Calculated properties

## amorphous InGaZnO4, Zn atom (neighbours O at 1.94, 1.96 and 2.07 Å; H at 1.62 Å; nearest metal Ga at 2.85 Å; 1.62 Å from the defect) at interstitial H (charge -1; as H on metal; nearest metals Zn at 1.6 Å, Ga at 1.8 Å, Ga at 2.7 Å, In at 3.1 Å and Ga at 3.3 Å)
LAK ΔSCF on r2SCAN geometries results
remark: not checked against measurements; a learned potential made the glass; usually not the lowest form at this charge; without the cell's charged background, about 0.2 eV higher per unit of positive charge
Zn 2p core-level binding energy shift relative to the Zn average in the defect-free film: 0.18 eV

## amorphous phase of In-Ga-Zn-O with 1:1:4 cation stoichiometry, Zn atom (neighbours O at 1.88, 1.89 and 1.93 Å; nearest metal Ga at 2.77 Å; 2.05 Å from the defect) at an O vacancy (charge +2; the missing O was bonded to 1 In and 3 Zn; nearest metals Zn at 1.9 Å, Zn at 2.1 Å, In at 2.2 Å, Zn at 2.5 Å and Zn at 3.6 Å)
HSE06 ΔSCF on r2SCAN geometries results
remark: not checked against measurements; a learned potential made the glass; without the cell's charged background, about 0.2 eV higher per unit of positive charge
Zn 2p core-level binding energy shift relative to the Zn average in the defect-free film: 1.13 eV

## amorphous phase of In-Ga-Zn-O with 4:1:1 cation stoichiometry, Zn atom (neighbours O at 1.92, 1.98 and 2.06 Å; H at 1.74 Å; nearest metal Zn at 2.74 Å; 1.74 Å from the defect) at interstitial H (charge -1; as H on metal; nearest metals Zn at 1.7 Å, In at 2.3 Å, In at 2.4 Å, In at 2.5 Å and In at 3.0 Å)
HSE06 ΔSCF on r2SCAN geometries results
remark: not checked against measurements; a learned potential made the glass; usually not the lowest form at this charge; includes a lasting rearrangement of the glass; without the cell's charged background, about 0.2 eV higher per unit of positive charge
Zn 2p core-level binding energy shift relative to the Zn average in the defect-free film: 0.05 eV

## amorphous In-Zn-O with In:Zn = 1:3, Zn atom (neighbours O at 1.98, 2.00, 2.03 and 2.06 Å; nearest metal Zn at 2.81 Å; 2.42 Å from the defect) at interstitial H (charge +1; as a hydroxyl; nearest metals Zn at 2.4 Å, Zn at 2.4 Å, Zn at 2.4 Å, In at 2.5 Å and In at 2.7 Å)
LAK ΔSCF on r2SCAN geometries results
remark: not checked against measurements; a learned potential made the glass; without the cell's charged background, about 0.2 eV higher per unit of positive charge
Zn 2p core-level binding energy shift relative to the Zn average in the defect-free film: 0.22 eV

## amorphous In-Zn-O with In:Zn = 1:5, Zn atom (with a share of the trapped electrons; neighbours O at 1.89, 1.98 and 2.06 Å; nearest metal Zn at 2.46 Å; 2.44 Å from the defect) at interstitial H (charge -1; as a hydroxyl; nearest metals Zn at 2.4 Å, Zn at 2.5 Å, Zn at 2.5 Å, Zn at 2.5 Å and Zn at 2.6 Å)
HSE06 ΔSCF on r2SCAN geometries results
remark: not checked against measurements; a learned potential made the glass; it may ionize in a larger cell; metals trap two of the electrons, and in HSE06 such forms are almost never as stable as charge +1; without the cell's charged background, about 0.2 eV higher per unit of positive charge
Zn 2p core-level binding energy shift relative to the Zn average in the defect-free film: -0.12 eV

## amorphous phase of In-Ga-Zn-O with 2:2:1 cation stoichiometry, random atom, without defects
LAK ΔSCF on r2SCAN geometries results
remark: not checked against measurements; a learned potential made the glass
mean Zn 2p core-level binding-energy shift over 16 sites (relative to the Zn mean in the defect-free film): 0.02 eV
lowest Zn 2p core-level shift among 16 sites, relative to the mean Zn 2p binding energy of the defect-free film: -0.44 eV
highest of 16 site-resolved zinc 2p binding-energy shifts, with the zinc mean in the defect-free film taken as zero: 0.43 eV
1-sigma scatter of the zinc 2p core-electron binding energy shift (ΔCEBE) across 16 sites: 0.23 eV
average Zn 2p binding energy shift of the 10 Zn atoms coordinated by 4 O, with respect to the Zn average in the defect-free film: 0.01 eV
average Zn 2p binding energy shift of the 6 Zn atoms coordinated by 5 O, with respect to the Zn average in the defect-free film: 0.03 eV

## amorphous phase of In-Ga-Zn-O with 1:3:2 cation stoichiometry, Zn atom (neighbours O at 2.01, 2.04, 2.10, 2.10 and 2.19 Å; nearest metal Zn at 3.01 Å), undefected host, quenched structure no. 5
LAK ΔSCF on r2SCAN geometries results
remark: not checked against measurements; a learned potential made the glass
Zn 2p core-level binding energy shift relative to the Zn average in the defect-free film: -0.08 eV